We ran DD-r2SCAN on the Sc_{Hf}-Cu_{i} complex in monoclinic hafnium oxide (M_tot = 0 μ_B at q = 0, M_tot = 1 μ_B at q = -1, metastable state at q = 0) (remark: one charge is never the lowest (negative U); the host also self-traps holes; such values missed their lab check) and found that its PL FWHM (0 K, hole capture, initial charge -1) is 0.55 eV.